{"compound": "clean (111) surface of copper", "system": "surface Cu atom (bonded to 9 Cu, and to Cl of the adsorbate; level with the adsorbate-free surface's top heavy atom; one of 6 alike) beside reacted Cl2 (split into 2 × Cl (on Cu)), coverage 1.14 per nm²", "method": "PBEsol ΔSCF on r2SCAN+rVV10 geometries", "remark": "other products may be lower", "Cu 2p3/2 BE (vs. EF, one-point calibration to experiment) [eV]": 932.58, "Cu 2p3/2 BE shift from the substrate signal [eV]": -0.23}